r2SCAN meta-GGA run on Ca3Au2Bi2 in Immm finished: ρ = 7.72 g cm⁻³, E_compound − E_competing phases = 92 meV/atom, cohesive energy of the solid = 3.33 eV atom⁻¹, electronic density of states at the Fermi level N(E_F) = 0.38 per eV per atom
r2SCAN meta-GGA run on Ag2Al2Se3S in C2 finished: ρ = 4.72 g cm⁻³, E_compound − E_competing phases = 3 meV/atom, cohesive energy of the solid = 3.71 eV atom⁻¹
r2SCAN+rVV10 run on MnHf3S8 in R-3m finished: ρ = 5.36 g cm⁻³, E_compound − E_competing phases = 58 meV/atom, cohesive energy of the solid = 5.51 eV atom⁻¹
r2SCAN meta-GGA run on Al2Te3 in Cc finished: ρ = 4.43 g cm⁻³, E_compound − E_competing phases = 15 meV/atom, cohesive energy of the solid = 3.34 eV atom⁻¹ [experiment: Al2Te3 (phase not stated): density 4.54 g/cm³, cohesive energy 3.36 eV per atom (heats of formation)]
r2SCAN+rVV10 run on KLa2CuSe4 in Cmcm finished: ρ = 5.08 g cm⁻³, E_compound − E_competing phases = 6 meV/atom, cohesive energy of the solid = 4.85 eV atom⁻¹
r2SCAN meta-GGA run on IrAl3 in P63/mmc finished: ρ = 7.43 g cm⁻³, E_compound − E_competing phases = -16 meV/atom, cohesive energy of the solid = 5.22 eV atom⁻¹, electronic density of states at the Fermi level N(E_F) = 0.22 per eV per atom
r2SCAN meta-GGA run on ErPdPb in P-62m finished: ρ = 12.06 g cm⁻³, E_compound − E_competing phases = -35 meV/atom, electronic density of states at the Fermi level N(E_F) = 0.29 per eV per atom
r2SCAN+rVV10 run on ScB4 in P4/mbm finished: ρ = 3.13 g cm⁻³, E_compound − E_competing phases = 31 meV/atom, cohesive energy of the solid = 6.42 eV atom⁻¹, electronic density of states at the Fermi level N(E_F) = 0.11 per eV per atom